First-principles data

Within HSE, the (100) Nb2Hf2CN2 surface (Imm2, No. 44) (t_film = 11.0 Å) is found to have a work function of 2.9 eV.
Within r²SCAN, the (10-11) SnMn surface (P6/mmm, No. 191) (t_film = 10.6 Å) is found to have a work function of 4.4 eV.
Within r²SCAN, the (001) surface of PtNiZn3 (C2/c) (8.6 Å film) is found to have a work function of 4.8 eV.
the (010) NiNbTa surface (Fddd, No. 70) (t_film = 6.3 Å) was studied in MVS, where its work function equals 4.3 eV.
Within GGA-PBEsol, the (11-20) ordered InAs0.4Sb0.6 surface (R-3m, No. 166) (t_film = 6.1 Å) is found to have a work function of 4.2 eV.
the (110) Co2NbMg surface (P4/mmm, No. 123) (t_film = 6.4 Å) was studied in HSE (remark: doubtful), where its work function equals 4.3 eV.
Within DFT-LDA, the (100) InCuNi2 surface (I-4m2, No. 119) (t_film = 3.7 Å) is found to have a work function of 4.6 eV.
the (11-20) AlZnNi4Hf2 surface (P-3m1, No. 164) (t_film = 10.1 Å) was studied in DFT-LDA, where its work function equals 4.3 eV.